Calculated properties

formula	space group	method	remark	energy of mixing from FeNiB and CoNiB in the Fmmm structure [meV/atom]
FeCoNi2B2	Fmm2	vdW-DF-cx	doubtful: it includes the strain energy of another functional's geometry	11.65